Calculated properties

We ran r2SCAN+rVV10 on tetragonal CoNi4 (I4/mmm, #139) and found that its magnetic moment per atom is 0.95 Bohr magnetons per atom. When tetragonal MnCo5Sb (P4/mmm, #123) is calculated with DFT-PBEsol, the magnetic moment per atom is 0.01 Bohr magnetons per atom. We ran DFT-r2SCAN on HfMnRhFe (P4222) and found that its magnetic moment per atom is 1.13 Bohr magnetons per atom. When tetragonal Pb2NiO3F (P4/nmm, #129) is calculated with DFT-r2SCAN, the magnetic moment per atom is 0.15 Bohr magnetons per atom. When monoclinic HfNbCrN3 (C2/c, #15) is calculated with DFT-HSE06, the magnetic moment per atom is 0.52 Bohr magnetons per atom. When CrNi6Sn (P4/mmm) (-1% uniaxial strain along [001]) is calculated with DFT (LDA), the magnetic moment per atom is 0.22 Bohr magnetons per atom. When monoclinic Pd3Co2In2 (C2/m, #12) ((100) biaxial strain, ε = -3%) is calculated with DFT-r2SCAN, the magnetic moment per atom is 0.52 Bohr magnetons per atom. We ran optPBE-vdW on monoclinic Co2PtCu8 (C2/m, #12) and found that its magnetic moment per atom is 0.28 Bohr magnetons per atom.